First-principles data

r²SCAN on HSE06 geometries run on monoclinic ZrO₂ (P2₁/c), Cu_Zr, charge +2, spin 3/2, about C1 symmetry, nucleus: Zr with 7 O at 2.04 to 2.36 Å, 2.36 Å from the atom with the most spin (remark: hardly checked against measurements for such a metal; a lower, rearranged state exists; the ground state is unsure; the isotropic part is numerically unsure by about 3 MHz; the isotropic part lacks core polarization; in a test radical the isotropic part was over 25% off the all-electron value) finished: isotropic ⁹¹Zr HFCC = 5.89 MHz
r²SCAN on HSE06 geometries run on monoclinic HfZrO₄ (Pc), (Va_O + Va_O) complex, polar orthorhombic phase, Hf and Zr in alternate (001) planes, charge +1, spin 1/2, on the O site with 1 Hf and 2 Zr at a mean 2.11 Å and the O site with 2 Hf and 2 Zr at a mean 2.19 Å, about C1 symmetry, nucleus: Zr with 6 O at 2.10 to 2.21 Å, with the most spin (remark: the isotropic part is numerically unsure by about 3 MHz; the isotropic part lacks core polarization; in a test radical the isotropic part was over 25% off the all-electron value) finished: isotropic ⁹¹Zr HFCC = -103 MHz